DFT results

MACE-MPA-0 (machine-learned potential) predicts that Cr2Ni5Pt in I4/mmm, no. 139 has a Voigt–Reuss–Hill shear modulus of 108.6 GPa, a Hill-averaged Young's modulus of 274.2 GPa, an ω_max(Γ) of the simulation cell of 274.5 cm-1, a ΔE_mix vs. Pm-3m CrPt3 and Pm-3m CrNi3 of -10.89 meV per atom, a Voigt-Reuss-Hill Poisson ratio ν_VRH of 0.263 and a longitudinal sound velocity vl (polycrystalline) of 5.748 km s⁻¹.
DFT (PBEsol) predicts that Tl4InBr3I2 in C2/m, no. 12 has a Voigt–Reuss–Hill shear modulus of 5.77 GPa, a Hill-averaged Young's modulus of 15.55 GPa, an ω_max(Γ) of the simulation cell of 96.56 cm-1, a ΔE_mix vs. C2/m Tl5Br3I2 and C2/m In5Br3I2 of 0.498 meV per atom, a Voigt-Reuss-Hill Poisson ratio ν_VRH of 0.348 and a longitudinal sound velocity vl (polycrystalline) of 1.972 km s⁻¹.
PET-MAD-S 1.6 (machine-learned potential) gives Hf2NbAu in P4/mmm, no. 123 a Voigt–Reuss–Hill shear modulus of 38.51 GPa, a Hill-averaged Young's modulus of 104.9 GPa, an elastic stiffness constant C11 of 149.6 GPa, an elastic stiffness constant C12 of 134.6 GPa, an elastic stiffness constant C13 of 100.4 GPa and an elastic stiffness constant C33 of 171.3 GPa.
DFT (r2SCAN) gives LuScV2O8 in I-4 a Voigt–Reuss–Hill shear modulus of 61.37 GPa, a Hill-averaged Young's modulus of 164.3 GPa, an elastic stiffness constant C11 of 294.1 GPa, an elastic stiffness constant C12 of 139.2 GPa and an elastic stiffness constant C13 of 110.3 GPa.
PBE0 predicts that CdHgZn2TeSe3 in Cm, no. 8 has a Voigt–Reuss–Hill shear modulus of 20.83 GPa, a Hill-averaged Young's modulus of 55.24 GPa, an ω_max(Γ) of the simulation cell of 193.3 cm-1, a ΔE_mix vs. P-42m CdHgZn2Se4 and P-42m CdHgZn2Te4 of 13.68 meV per atom, a Voigt-Reuss-Hill Poisson ratio ν_VRH of 0.326 and a longitudinal sound velocity vl (polycrystalline) of 3.630 km s⁻¹.
SevenNet-l3i5 (machine-learned potential) predicts that Ca6MgCd3InGa in I4mm, no. 107 has a Voigt–Reuss–Hill shear modulus of 14.30 GPa, a Hill-averaged Young's modulus of 37.16 GPa, an elastic stiffness constant C11 of 55.27 GPa, an elastic stiffness constant C12 of 12.87 GPa, an elastic stiffness constant C13 of 25.25 GPa and an elastic stiffness constant C33 of 40.43 GPa.
MACE-MPA-0 (machine-learned potential) gives HfRh2Fe in P4/mmm (remark: not the ground state) a Voigt–Reuss–Hill shear modulus of 75.96 GPa, a Hill-averaged Young's modulus of 202.7 GPa, an elastic stiffness constant C11 of 270.6 GPa, an elastic stiffness constant C12 of 153.3 GPa, an elastic stiffness constant C13 of 181.8 GPa and an elastic stiffness constant C33 of 259.8 GPa.
rigid-ion Morse (force field) predicts that SrCaO2 in I41/amd has a Voigt–Reuss–Hill shear modulus of 51.07 GPa, a Hill-averaged Young's modulus of 129.6 GPa, an elastic stiffness constant C11 of 204.2 GPa, an elastic stiffness constant C12 of 34.54 GPa, an elastic stiffness constant C13 of 36.81 GPa and an elastic stiffness constant C33 of 214.2 GPa.
MACE-MPA-0 (machine-learned potential) predicts that La4O4BrClI2 in I4mm, no. 107 has a Voigt–Reuss–Hill shear modulus of 13.35 GPa, a Hill-averaged Young's modulus of 31.19 GPa, an ω_max(Γ) of the simulation cell of 501.9 cm-1, a ΔE_mix vs. P4mm La2O2ClI and P4mm La2O2BrI of 5.966 meV per atom, a Voigt-Reuss-Hill Poisson ratio ν_VRH of 0.168 and a longitudinal sound velocity vl (polycrystalline) of 2.504 km s⁻¹.
PET-OMat-S (machine-learned potential) predicts that Al2TeSe4 in I4/m has a Voigt–Reuss–Hill shear modulus of 20.18 GPa, a Hill-averaged Young's modulus of 43.56 GPa, an elastic stiffness constant C11 of 40.52 GPa, an elastic stiffness constant C12 of -10.58 GPa, an elastic stiffness constant C13 of 11.78 GPa and an elastic stiffness constant C33 of 70.52 GPa.
PET-MAD-S 1.6 (machine-learned potential) predicts that La6Al3Zn2Cd in Cmmm has a Voigt–Reuss–Hill shear modulus of 11.33 GPa, a Hill-averaged Young's modulus of 31.40 GPa, an ω_max(Γ) of the simulation cell of 195.1 cm-1, a ΔE_mix vs. P4/mmm La2AlCd and P4/mmm La2AlZn of 7.069 meV per atom, a Voigt-Reuss-Hill Poisson ratio ν_VRH of 0.385 and a longitudinal sound velocity vl (polycrystalline) of 3.235 km s⁻¹.
SevenNet-l3i5 (machine-learned potential) predicts that HfGeS4 in I41/a has a Voigt–Reuss–Hill shear modulus of 30.98 GPa, a Hill-averaged Young's modulus of 83.73 GPa, an elastic stiffness constant C11 of 147.5 GPa, an elastic stiffness constant C12 of 72.31 GPa, an elastic stiffness constant C13 of 69.58 GPa and an elastic stiffness constant C33 of 128.7 GPa.
SevenNet-l3i5 (machine-learned potential) predicts that Ca2PtB in R3m has a Voigt–Reuss–Hill shear modulus of 13.92 GPa, a Hill-averaged Young's modulus of 37.48 GPa, an elastic stiffness constant C11 of 100.6 GPa, an elastic stiffness constant C12 of 60.70 GPa, an elastic stiffness constant C13 of 10.22 GPa and an elastic stiffness constant C33 of 49.51 GPa.
MACE-MPA-0 (machine-learned potential) predicts that K2NaSb in F-43m, no. 216 has a Voigt–Reuss–Hill shear modulus of 6.31 GPa, a Hill-averaged Young's modulus of 16.30 GPa, an elastic stiffness constant C11 of 18.23 GPa, an elastic stiffness constant C12 of 10.46 GPa, an elastic stiffness constant C44 of 8.73 GPa and a Voigt-Reuss-Hill Poisson ratio ν_VRH of 0.292.
DFT (r2SCAN) predicts that HgCu2SiS2Se2 in Fmm2, no. 42 has a Voigt–Reuss–Hill shear modulus of 27.05 GPa, a Hill-averaged Young's modulus of 72.01 GPa, a Voigt-Reuss-Hill Poisson ratio ν_VRH of 0.331, a longitudinal sound velocity vl (polycrystalline) of 4.317 km s⁻¹ and a transverse elastic wave velocity in the polycrystal of 2.169 km s⁻¹.
PET-OMAD-S (machine-learned potential) gives CsLiTe in P-6m2, no. 187 a Voigt–Reuss–Hill shear modulus of 10.27 GPa, a Hill-averaged Young's modulus of 25.77 GPa, an elastic stiffness constant C11 of 35.66 GPa, an elastic stiffness constant C12 of 14.57 GPa, an elastic stiffness constant C13 of 7.49 GPa and an elastic stiffness constant C33 of 29.59 GPa.
PET-OMAD-S (machine-learned potential) predicts that WCuAl2 in P4/mmm has a Voigt–Reuss–Hill shear modulus of 79.02 GPa, a Hill-averaged Young's modulus of 203.0 GPa, an elastic stiffness constant C11 of 217.4 GPa, an elastic stiffness constant C12 of 119.2 GPa, an elastic stiffness constant C13 of 128.3 GPa and an elastic stiffness constant C33 of 229.8 GPa.
PET-OMat-S (machine-learned potential) gives SrLaNi4 in F-43m, no. 216 a Voigt–Reuss–Hill shear modulus of 27.56 GPa, a Hill-averaged Young's modulus of 74.78 GPa, an elastic stiffness constant C11 of 114.4 GPa, an elastic stiffness constant C12 of 73.18 GPa, an elastic stiffness constant C44 of 33.50 GPa and a Voigt-Reuss-Hill Poisson ratio ν_VRH of 0.357.
MACE-MPA-0 (machine-learned potential) predicts that CsScCdBr6 in P312, no. 149 has a Voigt–Reuss–Hill shear modulus of 5.21 GPa, a Hill-averaged Young's modulus of 13.61 GPa, an elastic stiffness constant C11 of 23.45 GPa, an elastic stiffness constant C12 of 9.93 GPa, an elastic stiffness constant C13 of 7.40 GPa and an elastic stiffness constant C33 of 14.00 GPa.
PET-MAD-S 1.6 (machine-learned potential) predicts that CaCu2SiSe2Te2 in C2, no. 5 has a Voigt–Reuss–Hill shear modulus of 13.39 GPa, a Hill-averaged Young's modulus of 35.06 GPa, a Voigt-Reuss-Hill Poisson ratio ν_VRH of 0.309, a longitudinal sound velocity vl (polycrystalline) of 3.144 km s⁻¹, a transverse elastic wave velocity in the polycrystal of 1.653 km s⁻¹ and a θD from the mean sound velocity of 186.3 K.
DFT (r2SCAN) predicts that GeSn3O8 in C2/m has a Voigt–Reuss–Hill shear modulus of 106.9 GPa, a Hill-averaged Young's modulus of 275.3 GPa, a Voigt-Reuss-Hill Poisson ratio ν_VRH of 0.287, a longitudinal sound velocity vl (polycrystalline) of 7.281 km s⁻¹ and a transverse elastic wave velocity in the polycrystal of 3.978 km s⁻¹.
PET-OMAD-S (machine-learned potential) predicts that Mg3Ir2RhAl3 in P-62m, no. 189 has a Voigt–Reuss–Hill shear modulus of 56.25 GPa, a Hill-averaged Young's modulus of 147.0 GPa, an elastic stiffness constant C11 of 220.9 GPa, an elastic stiffness constant C12 of 110.0 GPa, an elastic stiffness constant C13 of 87.76 GPa and an elastic stiffness constant C33 of 156.3 GPa.
Stillinger-Weber (force field) predicts that Cd4SSe2Te in Amm2, no. 38 has a Voigt–Reuss–Hill shear modulus of 29.08 GPa, a Hill-averaged Young's modulus of 73.50 GPa, a Voigt-Reuss-Hill Poisson ratio ν_VRH of 0.264, a longitudinal sound velocity vl (polycrystalline) of 4.021 km s⁻¹, a transverse elastic wave velocity in the polycrystal of 2.278 km s⁻¹ and a θD from the mean sound velocity of 247.1 K.
SevenNet-l3i5 (machine-learned potential) gives Sc6CoPtCu4 in C2/m, no. 12 a Voigt–Reuss–Hill shear modulus of 33.09 GPa, a Hill-averaged Young's modulus of 89.73 GPa, an ω_max(Γ) of the simulation cell of 236.7 cm-1, a ΔE_mix vs. Cmmm Sc3CoCu2 and Cmmm Sc3PtCu2 of 3.562 meV per atom, a Voigt-Reuss-Hill Poisson ratio ν_VRH of 0.356 and a longitudinal sound velocity vl (polycrystalline) of 4.851 km s⁻¹.